DFT results

formula  space group  system  measured  method  remark  result
CsRbBr2  P4/mmm  3 + 3 superlattice  -  r2SCAN  doubtful: the result may have an error that comes from the set-up or the analysis  hole mass (harmonic mean over directions) 2.243 m_e
FeSeS  P2/m  superlattice with a 1 + 1 repeat  -  PBEsol  -  hole mass (harmonic mean over directions) 0.688 m_e; shear modulus (Hill average) 112.9 GPa; Young's modulus (Hill average) 270.5 GPa; highest zone-centre vibration of the computed cell 415.5 cm⁻¹; Poisson's ratio (Hill average) 0.198; longitudinal speed of sound in a polycrystal 6.873 km/s
AlGaPAs  R3m  -  -  PBE  -  hole mass (harmonic mean over directions) 0.212 m_e
tetragonal BaO2  -  -  -  PW91  -  hole mass (harmonic mean over directions) 2.875 m_e
ScYInGaN4  R3m  1 + 1 superlattice  -  optB88-vdW  -  hole mass (harmonic mean over directions) 0.614 m_e
Na2Bi2S3Te  Cm  -  -  PBE  -  hole mass (harmonic mean over directions) 0.726 m_e
AlSb  -  -  hole mass 0.4 m_e  mBJ  -  hole mass (harmonic mean over directions) 0.221 m_e
Mg2Zn2S3Se  Cm  superlattice with a 4 + 4 repeat  -  r2SCAN  doubtful  hole mass (harmonic mean over directions) 0.619 m_e